Calculations on monoclinic TcKF5 [C2/c, #15] with HSE06 yield a computed band gap of 3.51 eV. With HSE06, we obtain for Li2PuSn3Se6 [C2/m] (remark: HSE06 closes the semilocal gap, though in our runs on magnetic salts it nearly always widened so narrow a gap, so its electrons may have settled in another state) a computed band gap of 0.00 eV. With r2SCAN+U, we obtain for rhombohedral VCaO2 [R-3m, #166] a computed band gap of 2.55 eV. With HSE06, we obtain for hexagonal YK2F6 [P-62m, #189] a computed band gap of 0.00 eV. Calculations on monoclinic RuYbCa2O6 [P2_1/c, #14] with HSE06 yield a computed band gap of 2.46 eV. With r2SCAN+rVV10, we obtain for monoclinic C13H18N2O [P2_1, #4] a computed band gap of 3.84 eV. Calculations on tetragonal Be(OH)2 (beryllium dihydroxide) [P4_12_12, #92] with HSE06 yield a computed band gap of 7.47 eV. Calculations on monoclinic C5H4O3 [P2_1/c, #14] with HSE06 yield a computed band gap of 4.58 eV.